First-principles data

Q: What does HSE06 give for the random-alloy phase of W(Te0.6335Se0.3665)2 in P6_3/mmc, hexagonal?
A: The computed SOC-corrected band gap is 1.18 eV, the computed smallest direct band-gap energy E_g,dir is 1.64 eV and the computed band-gap bowing is 0.24 eV.

Q: What does HSE06 give for the random-alloy phase of LaV0.5As0.5O4 in P2_1/c, monoclinic?
A: The computed SOC-corrected band gap is 5.28 eV.

Q: What does r2SCAN give for Ba3Bi4O12 in Im-3m?
A: The computed SOC-corrected band gap is 0.00 eV.

Task: estimate the HSE06 result for a random alloy of Ag0.1Cu0.9GaO2 in R-3m.
Answer: computed SOC-corrected band gap 2.36 eV, computed minimum direct band gap over the sampled k-points 3.72 eV and computed band-gap bowing 0.52 eV

Task: estimate the HSE06 result for a randomly mixed alloy of BaxCa1−xO (x = 0.754) in Fm-3m.
Answer: computed SOC-corrected band gap 3.60 eV

Q: What does HSE06 give for the random-alloy phase of CuAl0.375In0.625S2 in I-42d, tetragonal?
A: The computed SOC-corrected band gap is 1.73 eV and the computed band-gap bowing is 0.81 eV.

Task: estimate the HSE06 result for the random-alloy phase of Cd0.1Mg0.9CN2 in R-3m, rhombohedral.
Answer: computed SOC-corrected band gap 4.75 eV, computed minimum direct band gap over the sampled k-points 5.78 eV and computed band-gap bowing 2.90 eV

Q: What does HSE06 give for a random alloy of La0.375Y0.625VO4 in I41/amd?
A: The computed SOC-corrected band gap is 4.51 eV and the computed band-gap bowing is 0.11 eV.

Task: estimate the HSE06 result for the random-alloy phase of Al3.733Sb0.267C3 in R-3m, rhombohedral.
Answer: computed SOC-corrected band gap 1.34 eV

Task: estimate the HSE06 result for the random-alloy phase of Mo0.641W0.359S2 in R3m, rhombohedral.
Answer: computed SOC-corrected band gap 1.47 eV, computed minimum direct band gap over the sampled k-points 2.17 eV and computed band-gap bowing 0.09 eV

Task: estimate the HSE06 result for the random-alloy phase of Mo(S0.936O0.064)2 in R3m, rhombohedral.
Answer: computed SOC-corrected band gap 1.43 eV, computed minimum direct band gap over the sampled k-points 2.17 eV and computed band-gap bowing -0.43 eV

Q: What does HSE06 give for the random-alloy phase of Sr(In0.625Y0.375)2O4 in Pnma, orthorhombic?
A: The computed SOC-corrected band gap is 4.16 eV.